According to DFT (PBEsol), TiAl3-type Pt3V (+1.5% uniaxial strain along [110], other dimensions held) has a lowest optical phonon at the zone centre (negative if imaginary) of 111.2 cm⁻¹.
At the DFT (PBEsol) level, AlCo2FeC (P4/mmm) (+2% biaxial strain in the (100) plane, other dimensions held) shows a net magnetic moment of 0.21 μB per atom.
At the HSE06 hybrid DFT level, Al2In3As5 (R3m) (at 3 GPa) shows a theoretical smallest direct gap of 1.261 eV.
At the DFT (PBEsol) level, Al4ScN5 (I-4m2) shows a mean electron effective mass of 0.45 electron masses.